First-principles data

[transition-state theory on r2SCAN+rVV10 (no better than guessing on published processes)] clean copper (111) versus OH-terminated amorphous SiO2 (4.1 OH/nm²), initial uptake of bis(cyclopentadienyl)dimethylhafnium after the inhibitor trimethoxy(propyl)silane (100 Pa; a full layer wherever it stays), 10 Pa precursor partial pressure (remark: this method missed its lab check on sticking probabilities; first steps on ideal surfaces, not a film's selectivity; one patch of a glass that a learned potential made; the limits are for a further step that takes 1 s or no time; the slab has a lower form; this approach missed its lab check on selectivity; uptake on Cu(111) may be too high): minimum log10 ratio of the uptake rate on Cu(111) to that on SiO2 at 150 °C = -7.4, minimum log10 ratio of the uptake rate on Cu(111) to that on SiO2 at 250 °C = -8.4, minimum log10 ratio of the uptake rate on Cu(111) to that on SiO2 at 350 °C = -7.6, upper estimate of log10 of the uptake rate on Cu(111) relative to SiO2 at 150 °C = -2.7, upper estimate of log10 of the uptake rate on Cu(111) relative to SiO2 at 250 °C = -3.2, upper estimate of log10 of the uptake rate on Cu(111) relative to SiO2 at 350 °C = -3.3